First-principles data

| formula | system | functional | remark | W 4f7/2 core-level binding energy relative to EF (calibrated against one experimental peak) [eV] | tungsten 4f7/2 core-electron binding energy shift (ΔCEBE) from the same level in the substrate [eV] |
|---|---|---|---|---|---|
| pristine W(110) | surface W atom (bonded to H and 10 W, and to 2 C of the adsorbate; 0.1 Å above the adsorbate-free surface's top heavy atom) beside reacted GaEt3 (split into C4H10Ga (on W) and C2H5 (on W)), surface coverage 0.88 nm⁻² | PBEsol ΔSCF on r2SCAN+rVV10 geometries | its lab check passed, but had no case like this; other products may be lower | 31.41 | 0.02 |